Q: What does r2SCAN+rVV10 give for a Mnᵢ center in monoclinic As₂Se₃ (P2₁/c)?
A: The minimum Mn–Se interatomic distance in charge state +2 is 2.63 Å, the minimum Mn–Se interatomic distance in charge state -1 is 2.42 Å and the minimum Mn–Se interatomic distance in charge state -2 is 2.42 Å.

Task: estimate the r2SCAN+rVV10 result for a C atom (bonded to H and 2 C, and to Al of the surface; one of 2 alike) of adsorbed HfCp(NMe2)3 (with a ligand detached from its metal) on clean AlN(10-10) (adsorbed at a surface density of 0.59 × 10¹⁴ per cm²) (remark: partly dissociated, with a bond stretched by over 18%; at best metastable, as a reacted form is lower).
Answer: interatomic distance between bonded C and H atoms 1.10 Å, shortest C–C bond 1.41 Å, d_max(C–C) 1.47 Å, d(C–Al_surf) 2.21 Å and vertical distance above the highest heavy atom of the adsorbate-free surface 1.9 Å

Task: estimate the LAK with a full core hole on r2SCAN geometries result for an O atom (neighbours Ga at 1.80 Å (which has 5 O), In at 2.03 Å (6 O), In at 2.11 Å (6 O); 3.92 Å from the defect) at an O vacancy (charge 0; the missing O was bonded to 1 In, 1 Ga and 2 Zn; nearest metals Ga at 1.3 Å, Zn at 1.8 Å, Zn at 1.9 Å, In at 2.4 Å and In at 3.3 Å) in In-Ga-Zn oxide (amorphous, 2:3:1 metal atomic ratio) (remark: such values missed their lab check; a learned potential made the glass).
Answer: ΔE_onset (O K-edge XAS, relative to the same atom without the defect) -0.27 eV and O K-edge NEXAFS centroid shift referenced to the same atom without the defect -0.34 eV

Q: What does transition-state theory on HSE06-D3(BJ)//r2SCAN+rVV10 give for the reaction Ge-O-H* + ZnEt2 → Ge-O-ZnEt* + C2H6 (next cycle's ligand exchange; following O-H* + GeCl4 → O-GeCl3* + HCl and then O-GeCl3* + H2O → O-GeCl2(OH)* + HCl and then O-GeCl2(OH)* + H2O → O-GeCl(OH)2* + HCl and then O-GeCl(OH)2* + H2O → O-Ge(OH)3* + HCl; the grafted Ge is bonded to one O of the surface) on α-cristobalite SiO₂(101) slab with 4.9 single Si–OH groups per square nanometer of surface (simulation cell of area 1.63 nm²) (remark: r2SCAN+rVV10 missed its lab check on barriers)?
A: The log10 k for the surface reaction of the adsorbed reactant (k in s⁻¹, 300 °C) is 5.5 and the log10 k for the surface reaction of the adsorbed reactant (k in s⁻¹, 400 °C) is 6.6.

Task: estimate the PBEsol at r2SCAN's lattice result for N on O's site next to a vacancy of O in wurtzite ZnO (P63mc) (charge +2, Cs symmetry).
Answer: average distance between the defect N atom and 2 neighboring Zn atoms 1.888 Å

Task: estimate the r2SCAN on r2SCAN+rVV10 geometries result for a C atom (bonded to 2 C and Co, and to Cu of the surface) of intact adsorbed dicobalt hexacarbonyl tert-butylacetylene on adsorbate-free Cu (111) facet (adsorbed at a surface density of 0.67 × 10¹⁴ per cm²) (remark: partly dissociated, with a bond stretched by over 18%).
Answer: ground-state QTAIM charge of C -0.25 e, q_Bader(C) with the core hole (hole charge included) -1.08 e and adsorbate Bader electron gain in the core-hole state (overstates charge transfer) 0.97

Task: estimate the DFT (r2SCAN) result for a freestanding 0.87-nm-thick (111)-oriented thin film of TiSi₂ (Fddd) (a the shortest and c the longest lattice parameter, 14-atomic-layer film, Si-terminated top and bottom by a cut 0.28 Å above the next Si layer, O coverage of 4.4 atoms/nm² as an ordered layer on the top face, temperature 300 K, transport direction [10-1]) (remark: not checked against measurements; partly reconstructed from the ideal cut; for the clean film: partly reconstructed from the ideal cut).
Answer: ballistic conductance normalised by that of the bare film for the same transport direction 0.870

Q: What does optB88-vdW//rev-vdW-DF2 give for the elementary step SiH₂Cl₂(ads) → SiH₂Cl(ads) + Cl(ads) on CsCl-structured RuSi(110) terminated by both Ru and Si, at Ru precoverage of 16.5 nm⁻² (A = 0.97 nm²) (remark: the same calculation in rev-vdW-DF2 missed its lab check on clean surfaces' barriers; the surface itself rearranges; the program warned about an electronic state; a lower path, on which other bonds change too, may exist; the path may rise further; only an estimate, as no saddle converged)?
A: The transition-state level on the energy profile, with the gas-phase reactant as zero is -0.32 eV.

Q: What does DFT (LDA) give for Mg-doped polar orthorhombic Hf₀.₅Zr₀.₅O₂ (Pca2₁) with Mg on 6.25% of cation sites and charge-compensating vacancies on 3.12% of O sites (ε = +2% (biaxial), (111) film, Hf₁₅Zr₁₅Mg₂O₆₂ SQS supercell, uniform P reversal along the tetragonal-mediated path) (remark: not checked against measurements; the tetragonal structure is distorted)?
A: The barrier height for polarization switching is 17.8 meV per formula unit, the energy of the switched state relative to the initial state, with the dopant sites unchanged is -2.0 meV per formula unit and the spontaneous polarisation along c, taken as half the switched charge is 43.5 μC/cm2.

Q: What does RPBE//r2SCAN+rVV10 give for initially clean W(110) after adsorption of 3.5 N atoms per nm² (cell area 0.85 nm²) (remark: r2SCAN+rVV10 missed its lab check on level shifts)?
A: The work function is 4.84 eV and the change in work function from the unmodified surface is 0.20 eV.

Task: estimate the r2SCAN+rVV10 result for amorphous Al₂O₃ with 9.9 S-for-O substitutions per nm² on its originally clean surface (cell area 1.11 nm²) (remark: a rebuilt layer, which a real surface needn't reach; one patch of a glass that a learned potential made; the slab may be too thin).
Answer: ⟨q_Bader⟩ before modification, surface Al sites taking up 1 added S 2.58 e, mean net atomic charge (Bader) after modification, surface Al with 1 added S neighbors 2.55 e, average initial length of the Al–O back bonds left unbroken by the modification, for surface Al atoms that bond to 1 added S 1.820 Å and mean bond distance from surface Al carrying 1 added S to its back-bonded O neighbors, intact bonds, after modification 1.865 Å

Q: What does LAK on r2SCAN geometries give for an O atom (bonded to 3 Ga; 3.84 Å from the defect) at interstitial H (charge -1; as H on metal; nearest metals Ga at 1.5 Å, Ga at 2.6 Å, Ga at 2.6 Å, Ga at 2.7 Å and Ga at 3.4 Å) in non-crystalline Ga₂O₃ (remark: such values missed their lab check; a learned potential made the glass; usually not the lowest form at this charge)?
A: The electric quadrupole coupling constant C_Q of the O-17 nucleus is 5.49 MHz.

Task: estimate the ωB97M-V/SMD//B3LYP-D4 result for the aqueous cleavage of the Ge-Ge bond of Ge(OH)F2-GeH3 (a cluster model of germanium) by OH⁻ (3 further explicit waters, etchant at 1 mol/L, associative path) (remark: this method missed its lab check).
Answer: Gibbs energy change ΔG for forming the prereaction complex from the separated reactants at 25 °C -4.5 kJ/mol, Gibbs free energy of the first transition state (Ge-O bond formation and 2 H transfers) relative to the separated reactants at 25 °C 20.8 kJ/mol, Gibbs free energy of the first intermediate (adduct) relative to the separated reactants at 25 °C -47.3 kJ/mol, Gibbs energy change from the separated reactants to transition state 2 (Ge–Ge bond scission) at 25 °C 80.4 kJ/mol, ΔG of the second intermediate vs. separated reactants (bond broken, new group bound to the center, 25 °C) 74.1 kJ/mol and relative Gibbs energy of the third transition state (hydrogen transfer, 25 °C, separated reactants = 0) 81.2 kJ/mol

Task: estimate the r2SCAN ΔSCF result for an O atom (bonded to 1 Si at 1.68 Å and 2 Hf at 2.06 to 2.17 Å; bonded to the added Si; 3.9 Å into the monoclinic HfO2(010) from the electrode's outer plane) at Si on Hf's site (3.2 Å into the monoclinic HfO2(010) from the electrode's outer plane) in a stack of Pt(111)/monoclinic HfO₂(010)/Pt(111) stack (remark: atoms' shifts narrowly missed their lab check; one small model of the interface; atoms move off their sites).
Answer: O 1s core-level shift relative to the same atom in the defect-free structure 1.02 eV

Task: estimate the rev-vdW-DF2 result for the reaction Co(tmeda)Cl2* → CoCl2* + tmeda* on Co/Si-terminated CoSi(100) precovered with 5.1 CH3 per nm² (1.56 nm² cell, tmeda: tetramethylethylenediamine) (remark: this method missed its lab check on clean surfaces' barriers; no saddle was found on the path).
Answer: proposed-path barrier height above the adsorbed initial state 0.34 eV and apparent barrier along the proposed path, referenced to the gas-phase reactant -1.60 eV

Task: estimate the ωB97M-V/SMD//B3LYP-D4 with 12 explicit outer waters result for Ge(C₇H₄O₃)(OH)₃⁻ (aq) (trigonal bipyramidal, singlet, ligand bound by 1 carboxyl O and 1 phenolic O; ligand, in any protonation state: salicylate).
Answer: total IAO charge on the outer water molecules -0.26 e

Task: estimate the hybrid DFT (HSE06) result for the Si_{N}–Hf_{Si} pair in beta-Si₃N₄ (P6₃/m) (charge 0, spin 1/2, on the N site with 3 Si at a mean 1.74 Å, about C1 symmetry, nucleus: Si with 3 N at 1.71 to 1.88 Å and 1 Si at 2.34 Å, 2.34 Å from the atom with the most spin) (remark: the isotropic part lacks core polarization).
Answer: isotropic hyperfine interaction with the ²⁹Si nucleus 1.49 MHz and axial component b of the ²⁹Si hyperfine tensor (A∥ = a + 2b) -8.69 MHz

Q: What does RPBE//rev-vdW-DF2 give for SiH3N(C(CH3)(NCH(CH3)2))(CH(CH3)2) adsorbed on Ni/Si-terminated NiSi(010) (axes b < a < c) (remark: the same calculation in rev-vdW-DF2 missed its lab check; a lower, chelated state may have been missed; may include a sideways shift of the top layer, which this method favours)?
A: The formation energy relative to CH₄(g), NH₃(g), SiH₄(g) and H₂(g) is 8.03 eV.

Task: estimate the RPBE//r2SCAN+rVV10 result for the etch reaction CuCl(s) + 2 NH3(g) → CuCl(NH3)2(g) of CuCl bulk (F-43m) (remark: only r2SCAN+rVV10 has a lab check's verdict).
Answer: overall reaction energy per atom removed -0.25 eV

Q: What does HSE06 (partly with r2SCAN force constants) + T-matrix and Boltzmann transport give for an Ir_{In} center in c-In₂O₃ (In site with S₆ point symmetry, q = +1, N_unpaired = 1, no scattering by free carriers, 1×10²⁰ defects per cm³) (remark: the same calculation in r2SCAN missed its lab check on dopants that give free carriers; the defect's scattering is probably a little low; leaves out scattering by the defect's spin or reorientation)?
A: The loss of lattice thermal conductivity (LTC) at room temperature is 4.9 % and the extra thermal resistivity at room temperature is 4.1 m K/kW.

Q: What does RPBE//rev-vdW-DF2 give for Rh(C2H4)2(acac) adsorbed on Rh(111) precovered with 7.6 O per nm² (1.57 nm² cell, acac: acetylacetonate) (remark: the same calculation in rev-vdW-DF2 missed its lab check on clean surfaces; it may split as it lands; the layer has a lower arrangement that the search missed; it binds differently on the clean surface)?
A: The ΔΔE_ads vs. clean surface (positive = weaker binding) is 0.00 eV.

Task: estimate the B3LYP-D4/C-PCM with no outer waters result for the [Ni(NH₃)₄(H₂O)₂]3+ cation in aqueous media (S = 1/2 state in an octahedral environment).
Answer: O–H bond length of the H with the most positive partial charge 0.972 Å, zero-point vibrational energy 551.7 kJ/mol and number of atoms coordinated to Ni 6

Task: estimate the r2SCAN+rVV10 result for Ga-doped polar orthorhombic Hf₀.₅Zr₀.₅O₂ (Pca2₁) with Ga on 12.5% of cation sites and charge-compensating vacancies on 3.12% of O sites ((001) film, -2% biaxial strain, Hf₁₄Zr₁₄Ga₄O₆₂ SQS cell, homogeneous polarization switching with polar and spacer layers interchanged) (remark: not checked against measurements).
Answer: barrier height for polarization switching 49.3 meV per formula unit, energy of the switched state relative to the initial state, with the dopant sites unchanged 48.4 meV per formula unit and spontaneous polarisation along c, taken as half the switched charge 45.3 μC/cm2

Task: estimate the result of a mean-field microkinetic model on rev-vdW-DF2 (worse than guessing on published processes) for thermal atomic layer deposition of NiAl on the Al-terminated NiAl(100) surface from Ni(CH2CHCH2)Cp, followed by AlI₃ and then H₂ (doses: 10 Pa for 2 s then 100 Pa for 10 s then 100 Pa for 10 s, with 5 s purges) (remark: this model missed its lab check; growth from the precursor alone may be false; the precursor already loosens a ligand as it lands; the model has no sink for the precursor's carbon, so any that stays limits growth; no growth of NiAl, with solid C favoured; that may be false, as this functional puts deposition too far uphill; not yet steady).
Answer: net Al deposition per ALD cycle at 200 °C 0.0074 atoms/nm² and net Ni deposition per ALD cycle at 200 °C 0.0069 atoms/nm²